Formula; System; Method; Remark; Result
CH4 adsorbed on bare monoclinic HfO2(-111); coverage 0.76 per nm², intact; rev-vdW-DF2//r2SCAN+rVV10; -; adsorption energy (negative if bound) -0.22 eV
SiH3Me adsorbed on α-cristobalite SiO2(101) with 4.9 single silanols per nm²; coverage 0.61 per nm², intact; HSE06-D3//r2SCAN+rVV10; the same calculation in r2SCAN+rVV10 missed its lab check; adsorption energy (negative if bound) -0.37 eV
HfCp(NMe2)3 adsorbed on amorphous Si3N4 with 4.3 NH2 and 4.3 NH per nm²; coverage 0.86 × 10¹⁴ cm⁻², molecular state; HSE06-D3//r2SCAN+rVV10; "not checked against measurements; one small patch, and a learned potential made the glass; the surface is metastable, as it has a lower form"; adsorption energy (negative if bound) -1.15 eV
MoO2Cl2 adsorbed on H-terminated Si(100)-(2×1) with one H per dimer atom; coverage 0.85 × 10¹⁴ cm⁻², molecular state; CCSD(T)-corrected RPA+rSE//r2SCAN+rVV10; "not checked against measurements; at best metastable, as a reacted form is lower in r2SCAN+rVV10"; adsorption energy (negative if bound) -0.48 eV
1,3-CHD(ads) on Ru(10-15); chd: 1,3-cyclohexadiene; rev-vdW-DF2; this method missed its lab check; "adsorption energy E_ads (negative = bound) -3.05 eV; energy of formation from CH4(g) and H2(g) 3.50 eV"
BH2I adsorbed on Mo(321); -; RPBE//rev-vdW-DF2; the same calculation in rev-vdW-DF2 missed its lab check; "adsorption energy E_ads (negative = bound) -2.36 eV; formation energy relative to BH3(g), HI(g) and H2(g) -3.02 eV"
GaMe3 adsorbed on fluorinated anatase TiO2(101), with 5.2 terminal F and 5.2 bridging F per nm²; coverage 0.86 per nm², intact; HSE06-D3//r2SCAN+rVV10; "not checked against measurements; the program warned about an electronic state; the gap nearly closes, so it's sensitive to the cell and method"; adsorption energy (negative if bound) -0.44 eV
bare m-ZrO2(-111) with adsorbed CH4; coverage 0.75 × 10¹⁴ cm⁻², molecular state; r2SCAN+rVV10; -; adsorption energy (negative if bound) -0.29 eV
ZrCp(NMe2)3 adsorbed on bare α-Al2O3(0001); coverage 0.73 × 10¹⁴ cm⁻², molecular state; ωB97M-V//r2SCAN+rVV10; "not checked against measurements; partly dissociated, with a bond stretched by over 18%; at best metastable, as a reacted form is lower in r2SCAN+rVV10"; adsorption energy (negative if bound) -4.36 eV
atomic I adsorbed on Al/Ni-terminated NiAl(110) precovered with 3.2 I per nm²; periodic surface cell of 0.94 square nanometres; rev-vdW-DF2; this method missed its lab check on clean surfaces; "adsorption energy E_ads (negative = bound) -2.81 eV; change in adsorption energy relative to the clean surface (positive = weaker binding) -0.07 eV"